Computed values

Task: estimate the r2SCAN ΔSCF on r2SCAN+rVV10 geometries result for a surface O atom (bonded to Si, and to Ru of the adsorbate; accepting an H bond from O; 0.5 Å below the adsorbate-free surface's top heavy atom) beside the adsorbed product of the step O-Ru(EtCp)* + O3 → O-Ru(EtCpO3)* (earlier: Ru(EtCp)(dmpd) binds at O-H and loses dmpd as Hdmpd; dmpd = 2,4-dimethylpentadienyl) on α-cristobalite SiO2(101) with 4.9 single silanols per nm² (coverage 0.61 per nm²) (remark: its lab check passed, but had no case like this; the product may have lower forms).
Answer: BE(O 1s) relative to E_vac of the surface prior to adsorption (single-line experimental calibration) 536.11 eV, O 1s binding energy shift relative to the substrate peak -1.86 eV, initial-state contribution to the O 1s core-level shift relative to the substrate peak -0.85 eV and final-state component of the O 1s CLS (referenced to the substrate line) -1.01 eV

Task: estimate the r2SCAN ΔSCF on r2SCAN+rVV10 geometries result for an O atom (in C5HF6O2; bonded to C, and to Zn of the surface) of reacted hexafluoroacetylacetone (enol) (split into C5HF6O2 (on Zn) and H (on O)) on fluorinated wurtzite ZnO(101̄0) with 11.9 F per nm² (surface coverage 0.75 nm⁻²) (remark: its lab check passed, but had no case like this; the surface is metastable, as it has a lower form; other products may be lower).
Answer: BE(O 1s) relative to E_vac of the surface prior to adsorption (single-line experimental calibration) 538.27 eV, O 1s binding energy shift relative to the substrate peak 1.10 eV, initial-state contribution to the O 1s core-level shift relative to the substrate peak 0.19 eV and final-state component of the O 1s CLS (referenced to the substrate line) 0.91 eV

Q: What does PBEsol ΔSCF on r2SCAN+rVV10 geometries give for a surface O atom (bonded to H and 2 Hf, and to Mg of the adsorbate; 0.2 Å above the adsorbate-free surface's top heavy atom) beside the adsorbed product of the step O-H* + MgCp2 → O-Mg(C5H5)* + CpH on hydroxylated m-HfO₂(001) at a bridging OH coverage of 7.6 nm⁻² (surface coverage 0.95 nm⁻²) (remark: its lab check passed, but had no case like this; the product may have lower forms)?
A: The BE(O 1s) relative to E_vac of the surface prior to adsorption (single-line experimental calibration) is 537.01 eV and the O 1s binding energy shift relative to the substrate peak is 1.61 eV.

Q: What does PBEsol ΔSCF on r2SCAN+rVV10 geometries give for a surface O atom (bonded to Al, and to C of the adsorbate; 2.0 Å below the adsorbate-free surface's top heavy atom) beside reacted CF2 (split into CF (on Al and O) and F (on Al)) on a-Al₂O₃ with F coverage of 7.2 nm⁻² (surface coverage 0.90 nm⁻²) (remark: its lab check passed, but had no case like this; one small patch, and a learned potential made the glass; the surface is metastable, as it has a lower form; other products may be lower)?
A: The BE(O 1s) relative to E_vac of the surface prior to adsorption (single-line experimental calibration) is 540.03 eV and the O 1s binding energy shift relative to the substrate peak is 2.29 eV.

Task: estimate the r2SCAN ΔSCF on r2SCAN+rVV10 geometries result for an O atom (in CHO2; bonded to C, and to Si of the surface) of the adsorbed product of the step NH2* + HCOOH → O2CH* + NH3 on β-Si₃N₄ (101̄0) with surface densities of 4.5 nm⁻² for NH₂ and 4.5 nm⁻² for NH (surface coverage 0.76 nm⁻²) (remark: its lab check passed, but had no case like this; the product may have lower forms).
Answer: BE(O 1s) relative to E_vac of the surface prior to adsorption (single-line experimental calibration) 537.22 eV

Q: What does PBEsol ΔSCF on r2SCAN+rVV10 geometries give for an O atom (bonded to C and Ru, and to Ru of the surface; O-C 1.29 Å, O-Ru 2.12 Å, O-surface Ru 2.30 Å; one of 2 alike) of intact adsorbed Ru(acac)3 on uncovered (0001) face of ruthenium (surface coverage 0.63 nm⁻²) (remark: its lab check passed, but had no case like this; partly dissociated, with a bond stretched by over 18%)?
A: The E_B(O 1s) (E_F = 0, calibrated to one experimental line) is 532.10 eV.